Computed values

RPBE-D3//r2SCAN+rVV10 run on NEt3 adsorbed on amorphous SiO2 with 4.1 OH per nm², coverage 0.69 per nm², reacted: C6H16N (with H from the surface, unbound) (remark: the same calculation in r2SCAN+rVV10 missed its lab check; one small patch, and a learned potential made the glass; the surface is metastable, as it has a lower form; other products may be lower) finished: reactive adsorption energy E_ads vs. gas-phase adsorbate (more negative = stronger binding) = -1.54 eV